Computed values

- PdTa2S3Se3 [Cm], neutral Ta vacancy (next to 3 S and 4 Se), 27-atom cell, from the pure elements: PBE+D3(BJ) ΔE_f 5.78 eV